First-principles data

Crystal; Space group; Case; Theory; Remark; Result
LaYP2; R-3m; Se substituting for P, 12.5% Se; r2SCAN; -; "lattice parameter along the a axis 4.156 Å; cell length c 20.38 Å; average distance from the impurity site to the 6 nearest atoms 2.997 Å; change in cell volume per atom 0.119 %"
monoclinic ordered TiW0.5Mo0.5C2(010) surface; C2/m; t_film = 7.6 Å; PBEsol; -; vacuum work function 4.20 eV
monoclinic ordered W0.6Mo0.4S1.4Se0.6; Cm; sheet, 1 monolayer; r2SCAN; -; CBM effective mass 0.40 m_e
tetragonal ordered Cd0.5Hg0.5Te(110) surface; I-42d; t_film = 13.8 Å; BLYP; -; electron affinity (EA) 3.97 eV
MgRuO4; P2/c; -; MACE-MPA-0 (machine-learned potential); -; "shear modulus (VRH average) 48.71 GPa; Hill-averaged Young's modulus 127.9 GPa; Poisson's ratio from the Hill-averaged bulk and shear moduli 0.313; isotropic aggregate V_P 6.173 km/s; isotropic aggregate V_S 3.221 km/s; Debye temperature derived from elastic moduli 480.1 K"
tetragonal Li7VN4; P4_2/nmc; neutral Li-site vacancy (next to 5 Li, 4 N and 1 V), supercell size: 48 atoms, reference: pure elements; MACE-MPA-0 (machine-learned potential); -; formation enthalpy 1.12 eV
WPd3; I4/mmm; Li substituting for Pd (site 2 of 2), 3.7% Li; LDA; -; electronic DOS in a window of about ±0.4 eV centered on the Fermi energy 0.684 states/eV per atom
tetragonal LaAg2Si2(100) surface; I4/mmm; t_film = 8.5 Å; r2SCAN+D3(BJ)+SOC; -; γ_surf 1.67 J/m²
hexagonal ordered Cs0.5Rb0.5YSe2; P-6m2; neutral Se-site vacancy (site 2 of 2), supercell size: 32 atoms, reference: pure elements; PBEsol; doubtful; formation enthalpy 4.45 eV
tetragonal Pd12Zn3Bi; P4/mmm; -; r2SCAN; -; "lattice parameter along the a axis 3.997 Å; cell length c 15.22 Å"
rutile GeO2; -; Pt replacing Ge, substitution level 1/8; r2SCAN; -; substitution energy 3.73 eV
tetragonal LaSnSe(100) surface; P4/nmm; t_film = 16.7 Å; BEEF-vdW; -; vacuum work function 3.91 eV
hexagonal SnZnTe2; P6_3mc; -; TM; doubtful: the gap is so narrow that the bands may be inverted; CBM effective mass 0.29 m_e
hexagonal Y10In3Sn3; P-62m; neutral Y-site vacancy (next to 3 In, 3 Sn and 2 Y), supercell of 32 atoms; r2SCAN+rVV10; -; electronic DOS in a window of about ±0.4 eV centered on the Fermi energy 0.849 states/eV per atom
monoclinic ordered CaAs1.75P0.25; Cm; -; optB88-vdW; -; cell volume per atom 23.2 Å^3/atom
orthorhombic Mg5VRh6(010) surface; Cmmm; t_film = 12.9 Å; N12; -; computed energy gap 0.00 eV
hexagonal CrNiP; P-62m; -; PBEsol; -; "lattice parameter along the a axis 5.692 Å; cell length c 3.495 Å"
Pt3Au12Ag; P4/mmm; Ga substituting for Au (site 4 of 5), 1 in 24; r2SCAN+D3(BJ)-ATM; -; electronic DOS in a window of about ±0.4 eV centered on the Fermi energy 0.276 states/eV per atom
tetragonal Nb2Au(100) surface; P4/nmm; t_film = 8.4 Å; r2SCAN; -; computed energy gap 0.00 eV
monoclinic SrSn2Te3(010) surface; C2/m; t_film = 13.7 Å; r2SCAN; -; γ_surf 0.42 J/m²
hexagonal HfRh6Ge3P; P-6m2; neutral interstitial H, supercell of 33 atoms; r2SCAN; -; electronic DOS in a window of about ±0.4 eV centered on the Fermi energy 0.430 states/eV per atom
orthorhombic Ca2ScPt4Si3; C222; neutral Si on the Pt site (site 2 of 3), supercell size: 30 atoms, reference: pure elements; PBEsol; -; formation enthalpy 1.47 eV
tetragonal Ta3Mo; P4/nmm; -; r2SCAN+SOC; doubtful: it includes the strain energy of another functional's geometry; E_form -0.11 eV atom⁻¹
Cs5AgBr4; I4/mmm; (110) surface, 7.2 Å film; HSE06; -; ionization energy 3.73 eV
monoclinic TiAgIn(100) surface; C2/m; t_film = 14.3 Å; BEEF-vdW; doubtful; vacuum work function 4.22 eV
monoclinic MgAg5Ga6; C2/m; -; MVS; -; computed energy gap 0.00 eV
rhombohedral Pd3Au2In2; R-3m; neutral Pd-site vacancy (14-fold site), supercell size: 28 atoms, reference: pure elements; HSE06; doubtful: it includes the strain energy of another functional's geometry; formation enthalpy 1.40 eV
Pb3S2Se; Immm; (100) surface, 10.5 Å film; r2SCAN; -; γ_surf 0.52 J/m²
tetragonal YNpSb2; P4/mmm; -; PBEsol; -; E_form -0.57 eV atom⁻¹
monoclinic ordered AlAs0.4Sb0.6(010) surface; Cm; t_film = 6.3 Å; r2SCAN; -; γ_surf 0.73 J/m²
Hf3Zr2MnGaSb2; Amm2; -; PBEsol; -; "Poisson's ratio from the Hill-averaged bulk and shear moduli 0.321; isotropic aggregate V_P 4.172 km/s; isotropic aggregate V_S 2.141 km/s; Debye temperature derived from elastic moduli 260.9 K"
trigonal HfPt4Se10; P-3m1; neutral Se-site vacancy (site 2 of 5), supercell of 45 atoms; rVV10; -; electronic DOS in a window of about ±0.4 eV centered on the Fermi energy 0.269 states/eV per atom